Calculations on InGa5P6 (space group P3m1) with DFT-PBEsol (remark: without LO-TO splitting) yield an ω_max(Γ) of 383 cm-1.